First-principles data

Task: estimate the DFT (PBE) result for Ag<sub>3</sub>Cl<sub>2</sub>F (I4/mmm, #139) (remark: doubtful: the cell and its end members may not have kept one structure).
Answer: mixing energy relative to AgF and AgCl in the Fm-3m structure 7.268 meV per atom

Q: What does DFT (PBEsol) give for Ag3ClF2 (I4/mmm) (remark: doubtful: the cell and its end members may not have kept one structure)?
A: The mixing energy relative to AgF and AgCl in the Fm-3m structure is -2.736 meV per atom.